Simulation summary

Within DFT (r2SCAN), Co2Rh3Pt2 (space group Cmmm) is found to have a DOS at EF with SOC of 1.00 per eV per atom and a spin-orbit-corrected cohesive energy E_coh of 5.04 eV per atom.

Ca4CuAg (space group C2/c) was studied in DFT (r2SCAN), where its bare intraband plasma frequency ħω_p equals 3.15 eV, its smallest eigenvalue of the unscreened plasma frequency tensor equals 2.73 eV, its lowest plasmon energy equals 9.70 eV, its plasmonic FOM (−Re ε/Im ε) at 633 nm equals 1.7, its solar absorptance at zero transmittance equals 27 % and its daylight transmittance of a 10 nm film equals 55 %.

Within r2SCAN+rVV10, C₂₄H₂₈Ni₂ (space group P1̄, #2) is found to have an effective mass of holes in a direction inclined at 10° to [11̄0] of 3.5 m0, an effective mass of holes in a direction inclined at 21° to [111̄] of 6.3 m0 and an effective mass of holes in a direction inclined at 16° to [101] of 17 m0.

AgFeGe₂O₆ (space group C2/c, #15) was studied in r2SCAN+U, where its germanium 4p occupation number per atom equals 1.0, its DOS-weighted average of E − E_VBM over occupied Ge 4p states equals -5.10 eV, its oxygen 2p occupation number per atom equals 5.1 and its DOS-weighted average of E − E_VBM over occupied O 2p states equals -3.41 eV.

C3H5N2NaO4S (space group P21/c) was studied in r2SCAN+rVV10, where its bulk modulus K equals 25 GPa.

Within r2SCAN+U+rVV10, MnH₂Br₆ (space group C2/c, #15) is found to have an enthalpy of formation of -0.42 eV per atom.

Na₂In₂ZrS₆ (space group C2/m, #12) was studied in hybrid DFT (HSE06), where its calculated minimum direct band gap equals 2.25 eV and its calculated SOC-corrected band gap equals 2.19 eV.

Within DFT (r2SCAN), ordered Cs₀.₅Li₀.₅AgBr₂ (space group I222, #23) is found to have a r²SCAN energy gap without spin-orbit interaction of 2.20 eV.

Within r2SCAN+rVV10, CePtBr6 (space group C2/m) is found to have an energy offset between the first and second valence bands of 0.39 eV.

Within DFT (r2SCAN), Sr₂YMnS₅ (space group Cmc2₁, #36) is found to have a cell volume per atom of 23.9 Å^3/atom.

Sr2Ga2F10·H2O (space group Cmce) was studied in DFT (r2SCAN), where its gallium 4s occupation number per atom equals 0.4, its DOS-weighted average of E − E_VBM over occupied Ga 4s states equals -5.12 eV, its gallium 4p occupation number per atom equals 0.6, its DOS-weighted average of E − E_VBM over occupied Ga 4p states equals -3.04 eV, its oxygen 2p occupation number per atom equals 5.0 and its DOS-weighted average of E − E_VBM over occupied O 2p states equals -2.93 eV.

Within DFT (r2SCAN), CaIrPdGe₂ (space group I4̄m2, #119) is found to have an imaginary part of the dielectric constant due to interband transitions at 3 eV of 9.0 and an imaginary part of the dielectric constant due to interband transitions at 5 eV of 6.2.